Calculated properties

α-cristobalite SiO2(101) with 4.9 single silanols per nm², band of the bend of OH bonded to Si (mixed with the rock of CH3 bonded to N; the higher in wavenumber of 2 such; one mode per cell) at the reacting site after the step O-HfCl3* + MeNH2 → O-HfCl2(NHMe)* + HCl (earlier: HfCl4 binds at O-H and loses Cl as HCl), 1.6 nm² cell
functional: rev-vdW-DF2
remark: not checked against measurements; the product may have lower forms
infrared intensity (per cell, field normal to the surface): 12 km/mol